Simulation summary

Within r²SCAN shifted to the HSE06 gap, KYAs₂O₇ (space group C2, No. 5) is found to have a static refractive index n(0) of 1.68, a clamped-ion dielectric permittivity ε(∞) of 2.83, a n(589 nm) of 1.70, a Δn (long-wavelength limit) of 0.017, a Δn at 589 nm of 0.017 and an Abbe number Vd of 53.

Within r²SCAN+U, Co₃(PO₄)₄ (space group P2₁/c, No. 14) is found to have a net magnetization of 0.2 μB per atom.

Sr₂CeSnO₆ (space group P2₁/c, No. 14) was studied in r²SCAN, where its electric field gradient Vzz at Sn equals 1.19 ×10²¹ V/m² and its EFG asymmetry parameter η at the Sn site equals 0.70.

indium niobate (InNbO₄) (space group Pnc2, No. 30) was studied in r²SCAN, where its energy spacing of the two uppermost valence bands equals 0.15 eV.

La₆PtP₂Se₃ (space group C2/m, No. 12) was studied in r²SCAN+rVV10, where its La 5d projected DOS at the Fermi level (states/eV per La atom) equals 0.79, its La 4f projected DOS at the Fermi level (states/eV per La atom) equals 0.088, its Pt 5d projected DOS at the Fermi level (states/eV per Pt atom) equals 0.093, its P 3p projected DOS at the Fermi level (states/eV per P atom) equals 0.071 and its Se 4p projected DOS at the Fermi level (states/eV per Se atom) equals 0.069.

YSc₂Sb (space group Cmcm, No. 63) was studied in r²SCAN+rVV10, where its B0 equals 71 GPa.

Within r²SCAN+rVV10 shifted to the HSE06 gap, C₈H₈Br₂CoN₄ (space group I4₁22, No. 98) is found to have a no(589 nm) of 1.81 and a refractive index n in the crystallographic c direction at λ = 589 nm of 1.80.

NiP4O12 (space group C2/c) was studied in r²SCAN+U, where its band gap pressure coefficient equals 59.3 meV/GPa, its computed band gap volume deformation potential equals -2.03 eV, its logarithmic volume derivative of the magnetic moment equals 0.86 and its modulus of hydrostatic compression equals 34.3 GPa.